{"compound": "wurtzite GaN", "space_group": "P63mc", "method": "DFT (r2SCAN)", "formation energy [eV per atom]": -0.65, "experimental value": "formation enthalpy = -160 kJ/mol"}
{"compound": "Cs2CuNbTe4", "space_group": "C2", "method": "r²SCAN+rVV10", "magnetic moment [μB per atom]": 0.00}